Ni2In3 (space group P-3m1), (0001) surface, 15.7 Å film; AM05; WF 4.17 eV
rhombohedral MgO<sub>2</sub>Pt (space group R-3m), V<sub>Pt</sub> (q = 0), 28-site supercell; DFT (PBEsol); DOS within ~0.4 eV of E<sub>F</sub> 0.811 states/eV per atom
tetragonal CoLaSi (space group P4/nmm), (100) facet, 8.0-Å-thick slab; optB86b-vdW; DOS within ~0.2 eV of E<sub>F</sub> 0.576 states/eV per atom
trigonal HfNb<sub>3</sub>S<sub>8</sub> (space group P-3m1); PBE+D3(BJ); volume 18.9 Å^3/atom
monoclinic ordered In<sub>0.5</sub>Ga<sub>0.5</sub>Te (space group P2/m); PBEsol+SOC; DOS within ~0.4 eV of E<sub>F</sub> 0.433 states/eV per atom
tetragonal germanium dioxide (GeO<sub>2</sub>) (space group I4<sub>1</sub>/amd), Ag<sub>Ge</sub>, sublattice concentration 1/10; HSE06@PBE; calculated highest occupied to lowest unoccupied eigenvalue gap 1.556 eV; net spin magnetization integrated over the cell 1 μB; highest spin moment of any atom 0.346 μB
orthorhombic GeSiZr (space group F222); DFT (PBEsol); a-axis lattice constant 5.132 Å; length of lattice vector b 8.747 Å; cell parameter along the c axis 9.042 Å; ρ 6.283 g/cm^3; average nearest-neighbour interatomic distance 2.683 Å; Zr–neighbour distance averaged over the 10 closest atoms 2.852 Å
rhombohedral bismuth selenide, sheet, layer count 2; PBEsol+D3(BJ); E<sub>vac</sub> − E<sub>VBM</sub> 5.60 eV